| Crystal | Space group | System | Method | Result | measured |
|---|---|---|---|---|---|
| cubic CoAgCs2F6 | Fm-3m | - | PBEsol | unit-cell parameter a 8.666 angstrom; density 5.578 g/cm^3; average nearest-neighbor distance 2.216 angstrom | - |
| ordered W0.5Mo0.5O3 | - | two-dimensional (2D) nanosheet | PBE | unit-cell parameter a 3.724 angstrom; lattice constant b 3.851 angstrom; average nearest-neighbor distance 1.786 angstrom; height difference Δz between the highest and lowest atoms 6.440 angstrom; shortest Mo–neighbor distance in the first coordination shell 1.679 angstrom; maximum distance from Mo to its first-shell neighbors 2.109 angstrom | - |
| trigonal As2AlB3N6 | P3m1 | P = 4 GPa | PBE+D3(BJ) | unit-cell parameter a 2.652 angstrom; cell length c 19.77 angstrom; density 4.046 g/cm^3; average nearest-neighbor distance 1.713 angstrom; shortest As–neighbor distance in the first coordination shell 1.857 angstrom; maximum distance from As to its first-shell neighbors 2.012 angstrom | - |
| monoclinic Al3CuCo2 | C2/m | ε_biax = -2.4% in the (001) plane | PBE | unit-cell parameter a 10.85 angstrom; lattice constant b 2.673 angstrom; cell length c 5.159 angstrom; density 5.871 g/cm^3; average nearest-neighbor distance 2.459 angstrom; shortest Al–neighbor distance in the first coordination shell 2.432 angstrom | - |
| In2GaSb3Te9 | - | sheet | PBEsol | unit-cell parameter a 7.274 angstrom; average nearest-neighbor distance 2.905 angstrom; height difference Δz between the highest and lowest atoms 7.042 angstrom | - |
| monoclinic CdPTe3 | C2/m | ε_biax = -1.5% in the (001) plane | PBE+D3(BJ) | unit-cell parameter a 6.878 angstrom; lattice constant b 11.92 angstrom; cell length c 7.473 angstrom; density 5.969 g/cm^3; average nearest-neighbor distance 2.523 angstrom; shortest Cd–neighbor distance in the first coordination shell 2.984 angstrom | - |
| tetragonal SnCd4S3Te2 | I4mm | - | LDA | unit-cell parameter a 4.010 angstrom; cell length c 28.65 angstrom; density 6.630 g/cm^3; average nearest-neighbor distance 2.679 angstrom | - |
| In | Im-3m | - | PBEsol | unit-cell parameter a 3.705 angstrom; density 7.495 g/cm^3; average nearest-neighbor distance 3.209 angstrom | In (A6, I4/mmm): density 7.31 g/cm³ (298 K) |